Simulation summary

gas-phase DEA reaction C₂H₃ + e⁻ → CH₂C + H⁻, parent molecule: vinyl radical by CCSD(T)//ωB97X-D3(BJ) (remark: not checked against measurements) → 0 K thermochemical threshold energy 2.62 eV
neutral loss of OCH₂CF₃ on electron ionization of gaseous SnCl₃(OCH₂CF₃) (products: SnCl₃⁺ + OCH₂CF₃ + 2 e⁻) by r²SCAN-D4//ωB97X-D3(BJ) (remark: not checked against measurements) → 0 K thermochemical threshold energy 11.68 eV
gas-phase dissociative electron attachment e⁻ + MgEt(OH) → Mg(OH)⁻ + C2H5 by ωB97M-V//ωB97X-D3(BJ) (remark: not checked against measurements) → 0 K thermochemical threshold energy 1.32 eV
neutral loss of CO on electron ionization of gaseous CoBr(CO)₃ (products: CoBr(CO)₂⁺ + CO + 2 e⁻) by PBE0-D3(BJ)//ωB97X-D3(BJ) (remark: not checked against measurements; a ground state's spin is unsure) → 0 K thermochemical threshold energy 9.58 eV
the gas-phase dissociative electron attachment e⁻ + MoO(Me-amd) → Mo(Me-amd)⁻ + O, Me-amd: N,N'-dimethylacetamidinato by ωB97M-V//ωB97X-D3(BJ) (remark: not checked against measurements; a ground state's spin is unsure) → 0 K thermochemical threshold energy 6.63 eV
process e⁻ + W(NH₂)₂ → W(NH₂) + NH₂⁻ (dissociative attachment, gas phase) by ωB97M-V//ωB97X-D3(BJ) (remark: not checked against measurements; a ground state's spin is unsure) → 0 K thermochemical threshold energy 3.17 eV
gas-phase dissociative ionization e⁻ + BuPO3H2 → CH3CHCH2CH2P(O)(OH)2 + H⁺ + 2 e⁻, parent molecule: butylphosphonic acid by ωB97M-V//ωB97X-D3(BJ) (remark: not checked against measurements) → 0 K thermochemical threshold energy 17.63 eV
electron-induced heterolytic cleavage ScF₂ → ScF⁺ + F⁻ in the gas phase by r²SCAN-D4//ωB97X-D3(BJ) (remark: not checked against measurements) → 0 K thermochemical threshold energy 9.79 eV
gas-phase dissociative electron attachment e⁻ + W(CO)5(CNMe) → W(CO)5⁻ + CNMe, CNMe: methyl isocyanide by B2GP-PLYP-D3(BJ)//ωB97X-D3(BJ) (remark: not checked against measurements) → 0 K thermochemical threshold energy 0.17 eV
gas-phase dissociative electron attachment e⁻ + SeMe(vinyl) → Se(vinyl)⁻ + CH3 by CCSD(T)//ωB97X-D3(BJ) (remark: not checked against measurements) → 0 K thermochemical threshold energy 0.52 eV
gas-phase dissociative electron attachment e⁻ + GeHEt2 → GeHEt + C2H5⁻ by r²SCAN-D4//ωB97X-D3(BJ) (remark: not checked against measurements) → 0 K thermochemical threshold energy 2.39 eV
gas-phase DEA reaction SiHFI + e⁻ → SiFI + H⁻ by CCSD(T)//ωB97X-D3(BJ) (remark: not checked against measurements) → 0 K thermochemical threshold energy 1.22 eV